First-principles data

ScIn3Al2N6 in Cm
functional: PET-OMAD-S (machine-learned potential)
lowest optical phonon frequency at Γ (imaginary shown as negative): 90.05 cm⁻¹

ordered W$_{0.25}$Mo$_{0.75}$N in P6$_{3}$mc, No. 186
functional: PBEsol
lowest optical phonon frequency at Γ (imaginary shown as negative): 16.66 cm⁻¹

rutile SnO$_{2}$, +3% (001) biaxial strain, out-of-plane dimension fixed
functional: PW91
lowest optical phonon frequency at Γ (imaginary shown as negative): 106.6 cm⁻¹

rhombohedral perovskite CsGeBr$_{3}$, biaxially strained by +1% in the (0001) plane
functional: PBE
lowest optical phonon frequency at Γ (imaginary shown as negative): 20.04 cm⁻¹

CdHgSSe in R3m
functional: PET-MAD-S 1.6 (machine-learned potential)
lowest optical phonon frequency at Γ (imaginary shown as negative): 28.27 cm⁻¹

InAu in P4/mmm, No. 123, uniaxial [001] strain of +3%
functional: r2SCAN
lowest optical phonon frequency at Γ (imaginary shown as negative): 49.75 cm⁻¹

D022 Al$_{3}$V
functional: LDA
lowest optical phonon frequency at Γ (imaginary shown as negative): 224.0 cm⁻¹

ordered AlAs$_{0.5}$Sb$_{0.5}$ in R3m, No. 160, biaxially strained by -1.6% in the (0001) plane
functional: PBE
lowest optical phonon frequency at Γ (imaginary shown as negative): 58.78 cm⁻¹

wurtzite CdTe in P6$_{3}$mc, No. 186
functional: r2SCAN
lowest optical phonon frequency at Γ (imaginary shown as negative): 29.55 cm⁻¹

ordered Sn$_{0.75}$Si$_{0.25}$O$_{2}$ in R$\bar{3}$, No. 148
functional: vdW-DF-cx
lowest optical phonon frequency at Γ (imaginary shown as negative): 76.11 cm⁻¹

w-BN in P6$_{3}$mc, No. 186, biaxially strained by -0.75% in the (0001) plane
functional: PBE
lowest optical phonon frequency at Γ (imaginary shown as negative): 473.6 cm⁻¹

RhNi2Al3 in P-3m1
functional: PBE
lowest optical phonon frequency at Γ (imaginary shown as negative): 135.0 cm⁻¹

B$_{4}$P$_{2}$AsSb in Cm, No. 8
functional: r2SCAN
lowest optical phonon frequency at Γ (imaginary shown as negative): 141.6 cm⁻¹

Al$_{2}$InAs$_{3}$ in P3m1, No. 156, uniaxial [0001] strain of +2.4%
functional: PBEsol
lowest optical phonon frequency at Γ (imaginary shown as negative): 47.80 cm⁻¹

ordered Ge$_{0.25}$Si$_{0.75}$ in P$\bar{4}$m2, No. 115, +3.6% (100) biaxial strain, out-of-plane dimension fixed
functional: PBE
lowest optical phonon frequency at Γ (imaginary shown as negative): 132.7 cm⁻¹

TiZrPb$_{2}$O$_{6}$ in Amm2, No. 38
functional: PBEsol
lowest optical phonon frequency at Γ (imaginary shown as negative): -49.24 cm⁻¹

GeP$_{2}$Se$_{4}$ in I$\bar{4}$m2, No. 119
functional: MACE-MPA-0 (machine-learned potential)
lowest optical phonon frequency at Γ (imaginary shown as negative): -236.7 cm⁻¹

In2AlGaSb3As in Cm
functional: r2SCAN
lowest optical phonon frequency at Γ (imaginary shown as negative): 41.27 cm⁻¹

InAlO3 in Imma
functional: SevenNet-0 (machine-learned potential)
lowest optical phonon frequency at Γ (imaginary shown as negative): 36.54 cm⁻¹

MnCs$_{4}$As$_{2}$Cl$_{12}$ in R$\bar{3}$m, No. 166
functional: PBEsol
lowest optical phonon frequency at Γ (imaginary shown as negative): 36.94 cm⁻¹

CrWO$_{6}$ in P42$_{1}$2, No. 90
functional: PET-MAD-S 1.6 (machine-learned potential)
lowest optical phonon frequency at Γ (imaginary shown as negative): -420.7 cm⁻¹

Ca$_{3}$Ag$_{3}$PBi$_{2}$ in P$\bar{6}$, No. 174
functional: PBEsol
lowest optical phonon frequency at Γ (imaginary shown as negative): 50.52 cm⁻¹

FeSi-type OsSi in P2$_{1}$3, No. 198
functional: PET-OMat-S (machine-learned potential)
lowest optical phonon frequency at Γ (imaginary shown as negative): 120.6 cm⁻¹

tetragonal PtS, biaxially strained by +3% in the (100) plane
functional: GFN1-xTB (tight binding)
lowest optical phonon frequency at Γ (imaginary shown as negative): 69.58 cm⁻¹

ordered Cd$_{0.5}$Zn$_{0.5}$Te in P3m1, No. 156, biaxially strained by +1.5% in the (0001) plane
functional: bond-order (force field)
lowest optical phonon frequency at Γ (imaginary shown as negative): 62.62 cm⁻¹

BiMg$_{2}$ in P6/mmm, No. 191
functional: r2SCAN
lowest optical phonon frequency at Γ (imaginary shown as negative): -116.7 cm⁻¹

fluorite-type Al2Cu in Fm-3m, -2% biaxial strain in the (001) plane
functional: EAM (force field)
lowest optical phonon frequency at Γ (imaginary shown as negative): 322.2 cm⁻¹

SnHfSrBaO$_{6}$ in P4$_{2}$/mmc, No. 131
functional: MACE-MPA-0 (machine-learned potential)
lowest optical phonon frequency at Γ (imaginary shown as negative): -124.1 cm⁻¹

Bi$_{2}$O$_{3}$ in Fd$\bar{3}$m, No. 227
functional: rev-vdW-DF2
lowest optical phonon frequency at Γ (imaginary shown as negative): 34.20 cm⁻¹

GaYSc$_{2}$N$_{4}$ in Pmmm, No. 47, constrained to the Sc$_{2}$InGaN$_{4}$ lattice
functional: PET-OMat-S (machine-learned potential)
lowest optical phonon frequency at Γ (imaginary shown as negative): -60.98 cm⁻¹

Li6MgCl8 in Fm-3m
functional: PET-OMAD-S (machine-learned potential)
lowest optical phonon frequency at Γ (imaginary shown as negative): 109.7 cm⁻¹

Rb$_{2}$Ge$_{2}$Cl$_{3}$Br$_{3}$ in P$\bar{4}$m2, No. 115
functional: PET-OMAD-S (machine-learned potential)
lowest optical phonon frequency at Γ (imaginary shown as negative): -124.7 cm⁻¹